NiBTe3 (P-31m)
functional: r²SCAN+rVV10
enthalpy of formation: -0.07 eV/atom

Ga2SiTe5 (P21)
functional: r²SCAN+rVV10
enthalpy of formation: -0.24 eV/atom

RhNb2O7 (P1)
functional: r²SCAN+rVV10
enthalpy of formation: -2.22 eV/atom

Co2Ni4B (No. 139)
functional: DFT-r2SCAN
enthalpy of formation: -0.05 eV/atom

SnVF4 (No. 33)
functional: r²SCAN+U+rVV10
enthalpy of formation: -2.69 eV/atom

FeO (No. 14)
functional: DFT-r2SCAN
enthalpy of formation: -1.25 eV/atom
experiment: FeO (wüstite, Fm-3m): formation enthalpy -272 kJ/mol, or -1.41 eV/atom (298.15 K, actual composition about Fe0.95O)

Ti3Si (No. 121)
functional: DFT-r2SCAN
enthalpy of formation: -0.49 eV/atom

Sr3MnAsF5 (No. 186)
functional: DFT-HSE06
enthalpy of formation: -3.23 eV/atom

Hf3O4 (No. 15)
functional: DFT-r2SCAN
enthalpy of formation: -3.17 eV/atom

YSe2F (Pmmm)
functional: r²SCAN+rVV10
enthalpy of formation: -2.18 eV/atom

SbB3O6 (No. 5)
functional: r²SCAN+rVV10
enthalpy of formation: -2.32 eV/atom

monoclinic Li3Fe2(PO4)3
functional: r²SCAN+U
enthalpy of formation: -2.39 eV/atom

Ti5B8C (No. 166)
functional: DFT-r2SCAN
enthalpy of formation: -1.09 eV/atom

CrTa2O7 (No. 119)
functional: DFT-r2SCAN
enthalpy of formation: -2.74 eV/atom

Y9Sb7O24 (No. 160)
functional: r²SCANh
enthalpy of formation: -2.83 eV/atom

CoSc2VN4 (P21/c)
functional: DFT-r2SCAN
enthalpy of formation: -1.34 eV/atom

TaAs (No. 194)
functional: DFT-r2SCAN
enthalpy of formation: -0.20 eV/atom

CoSnF4 (No. 33)
functional: r²SCAN+U+rVV10
enthalpy of formation: -2.36 eV/atom

Cu5GaO3S (No. 14)
functional: r²SCAN+rVV10
enthalpy of formation: -0.74 eV/atom

Fe6Pd (C2/m)
functional: DFT-r2SCAN
enthalpy of formation: -0.04 eV/atom

NaSr11Ti8V4N24 (No. 99)
functional: DFT-PBEsol
enthalpy of formation: -1.35 eV/atom

Cu2GeO5 (C2/c)
functional: DFT-r2SCAN
enthalpy of formation: -0.96 eV/atom

Lu3O4 (P-1)
functional: DFT-r2SCAN
enthalpy of formation: -3.63 eV/atom

Au2Sn2O3 (No. 14)
functional: r²SCAN+rVV10
enthalpy of formation: -1.20 eV/atom

ZnSi2O5 (C2221)
functional: DFT-r2SCAN
enthalpy of formation: -2.63 eV/atom

Ba2IrO5 (No. 62)
functional: DFT-r2SCAN
enthalpy of formation: -2.07 eV/atom

HfAl3Si (No. 47)
functional: DFT-r2SCAN
enthalpy of formation: -0.32 eV/atom

MgNiFe2O6 (No. 164)
functional: r²SCAN+U
enthalpy of formation: -1.58 eV/atom

RuVO5 (No. 25)
functional: r²SCAN+rVV10
enthalpy of formation: -1.67 eV/atom

LaMg2AsS5 (No. 2)
functional: r²SCAN+rVV10
enthalpy of formation: -1.47 eV/atom

Y3S5 (No. 3)
functional: r²SCAN+rVV10
enthalpy of formation: -2.20 eV/atom

AgZrNS (Pmn21)
functional: DFT-r2SCAN
enthalpy of formation: -1.24 eV/atom